compound, symmetry, system, theory, electron work function [eV]
tetragonal ordered Ta0.375Nb0.625, No. 123, "(110) surface plane, 9.3 Å thick", r2SCAN meta-GGA, 4.7